Crystal & System & Method & Remark & ΔBE(O 1s) vs. O bonded to 2 H in gas-phase H2O, after adding the work function Φ of the adsorbate-free surface [eV] \\
\hline
adsorbate-free Co (0001) facet & O atom (bonded to O, and to 2 Co of the surface) of intact adsorbed O2, coverage 1.19 per nm² & PBEsol ΔSCF on r2SCAN+rVV10 geometries & not checked against measurements; at best metastable, as a reacted form is lower & -3.74 \\